Calculated properties

crystal  case  method  remark  σ of the defect formation energy E^f over all sampled sites for q = +1 [eV]
an O vacancy holding one H in amorphous InGaZnO4 (cooled at 3 K/ps)  Fermi level at the conduction band minimum, against ½O2 and ½H2  r²SCAN  a learned potential made the glass; not checked against measurements  0.42